Calculated properties

| compound | system | method | remark | electron affinity (EA) [eV] |
|---|---|---|---|---|
| InGaTe2 | sheet | DFT-PBEsol | doubtful | 3.97 |
| Ga₈TeSe₃S₄ | free-standing 2D crystal | DFT (LDA) | doubtful | 4.28 |